DFT results

1. In2TeO6 [P321]: DFT (r2SCAN) volume 12.4 Å³ per atom
2. ThNF [R-3m]: DFT (r2SCAN) density 9.34 g/cm³, energy above competing phases -121 meV/atom, cohesive energy 7.00 eV/atom
3. cubic HfOS (hafnium oxysulfide) [#198]: TASK calculated excess of the least direct gap over the band gap in TASK 0.74 eV
4. tetragonal GaCa2ON [#129]: DFT (r2SCAN) net moment 0.00 μB per atom